{"compound": "Y2NbVO8", "space_group": "I-4m2", "method": "DFT (PBEsol)", "energy of mixing from YVO4 and YNbO4 in the I41/amd structure [meV/atom]": 1.179}